Formula & Symmetry & Theory & Magnetic moment per atom [μB/atom] \\
\hline
FeCo$_2$NiB$_2$ & Cm, no. 8 & GGA-PBE & 0.63 \\
MnCoTe$_2$ & P$\bar{3}$m1, no. 164 & r²SCAN & 1.50 \\